diamond-cubic germanium (Fd-3m), P–vacancy defect pair (PGe–VGe), at the measured lattice, charge 0, spin 1/2, about Cs symmetry, nucleus: Ge with 3 Ge at 2.46 to 2.48 Å, with the most spin; DD-PBE0 on HSE06 geometries (remark: probably depends on the cell's size; sensitive to the k-mesh; rough, as it's sensitive to the k-mesh; the isotropic part lacks core polarization); a_iso(⁷³Ge) -138 MHz; anisotropic ⁷³Ge hyperfine coupling constant b (A∥ = a + 2b) -11.5 MHz